harmonic transition-state theory on r2SCAN+rVV10//rev-vdW-DF2 run on reaction MoH2(cyclo[CCHCHCHCH])(Cp)* → MoH2(Cp)* + cyclo[CCHCHCHCH]* on Mo/N-terminated β-Mo2N(001) (remark: the same calculation in rev-vdW-DF2 missed its lab check on barriers) finished: log10 of the reverse rate constant in s⁻¹ at 300 °C, per site at unit coverages = 8.5
harmonic transition-state theory on optB88-vdW//rev-vdW-DF2 run on dissociation of adsorbed SiH2I2 into adsorbed SiHI2 and H on Br-covered, Si-terminated tetragonal MoSi2(112) (6.5 Br nm⁻²), A = 1.24 nm² (remark: the same calculation in rev-vdW-DF2 missed its lab check on clean surfaces' barriers; the surface itself rearranges; the layer rearranges into a higher form than its reference, and a lower one may exist; the layer has a lower arrangement that the search missed) finished: log10 of the reverse rate constant in s⁻¹ at 300 °C, per site at unit coverages = 0.7
harmonic transition-state theory on r2SCAN+rVV10//rev-vdW-DF2 run on the reaction Co(CH2CHCH2)(CO)3* → Co(CH2CHCH2)(CO)2* + CO* on Co(0001) (remark: the same calculation in rev-vdW-DF2 missed its lab check on barriers; its magnetic state may differ from rev-vdW-DF2's; it probably has a faster way to split; the saddle is mainly another motion than the bond's breaking) finished: log10 of the reverse rate constant in s⁻¹ at 300 °C, per site at unit coverages = 6.3, log10 of the reactive sticking probability at 300 °C = 0.0
harmonic transition-state theory on RPBE//rev-vdW-DF2 run on surface reaction SiH4* → SiH3* + H* over Ru(10-15) in the presence of 1.8 adsorbed acac groups per nm², 1.69 nm² cell, acac: acetylacetonate finished: log10 of the reverse rate constant in s⁻¹ at 300 °C, per site at unit coverages = 11.7, common logarithm of the reaction probability per surface collision from the gas phase at 300 °C, layer blocking not included = 0.0
harmonic transition-state theory on RPBE//rev-vdW-DF2 run on elementary step CH3CH2I* → CH2CH2I* + H* on F-covered Mo(110) with 10.7 preadsorbed F atoms per nm², A = 1.12 nm² (remark: the layer rearranges into a higher form than its reference, and a lower one may exist; an adsorbed state may be short-lived; the layer has a lower arrangement that the search missed; the barrier may be too high, as the path starts above the reactants' lowest state) finished: log10 of the reverse rate constant in s⁻¹ at 300 °C, per site at unit coverages = 4.1
harmonic transition-state theory on RPBE//rev-vdW-DF2 run on reaction Al(hfac)* → Al* + hfac* on Al-terminated θ-CuAl2(001) precovered with 8.2 F per nm², 1.83 nm² cell, hfac: hexafluoroacetylacetonate (remark: the surface itself rearranges; the layer rearranges into a lower form than its reference; an adsorbed state may be short-lived; the barrier may be too high, as the path starts above the reactants' lowest state; the layer rearranges into a higher form than its reference, and a lower one may exist; may include a further rebuilding of the surface) finished: log10 of the reverse rate constant in s⁻¹ at 300 °C, per site at unit coverages = 0.2
harmonic transition-state theory on r2SCAN+rVV10//rev-vdW-DF2 run on SiFI3(ads) → SiFI2(ads) + I(ads) on NiSi(010) (Ni/Si termination, b < a < c) (remark: the same calculation in rev-vdW-DF2 missed its lab check on barriers; it probably has a faster way to split; no saddle, as the path falls straight to the products; a reactant or product has no intact minimum) finished: log10 of the reverse rate constant in s⁻¹ at 300 °C, per site at unit coverages = 0.9
harmonic transition-state theory on rev-vdW-DF2 run on reaction CH* → C* + H* on Si-terminated HfSi(210) (axes b < c < a) (remark: this method missed its lab check on barriers; the surface itself rearranges) finished: log10 of the reverse rate constant in s⁻¹ at 300 °C, per site at unit coverages = 5.3
harmonic transition-state theory on optB88-vdW//rev-vdW-DF2 run on surface reaction TiCl* → Ti* + Cl* on the Si/Ti-terminated Ti5Si3(0001) surface (remark: the same calculation in rev-vdW-DF2 missed its lab check on barriers; the program warned about an electronic state) finished: log10 of the reverse rate constant in s⁻¹ at 300 °C, per site at unit coverages = 6.0
harmonic transition-state theory on RPBE//rev-vdW-DF2 run on reaction Ni(CH2CHCH2)(Cp)* → Ni(cyclo[CCHCHCHCH])(CH2CHCH2)* + H* on Al/Ni-terminated NiAl(110) (remark: an adsorbate's ring lies on the surface, and has nearly left its metal) finished: log10 of the reverse rate constant in s⁻¹ at 300 °C, per site at unit coverages = 2.7
harmonic transition-state theory on optB88-vdW//rev-vdW-DF2 run on elementary step Si3H8(ads) → SiH3SiH2SiH2(ads) + H(ads) on CsCl-structured RuSi(110) terminated by both Ru and Si, at a trimethylenemethane precoverage of 2.1 nm⁻², 0.97 nm² cell, tmm: trimethylenemethane (remark: the same calculation in rev-vdW-DF2 missed its lab check on clean surfaces' barriers; the surface itself rearranges; an adsorbate has partly split) finished: log10 of the reverse rate constant in s⁻¹ at 300 °C, per site at unit coverages = -0.9
harmonic transition-state theory on r2SCAN+rVV10//rev-vdW-DF2 run on reaction Hf(NH2)Cp2Cl2* → HfCp2Cl2* + NH2* on Hf/N-terminated HfN(100) (remark: the same calculation in rev-vdW-DF2 missed its lab check on barriers) finished: log10 of the reverse rate constant in s⁻¹ at 300 °C, per site at unit coverages = 7.1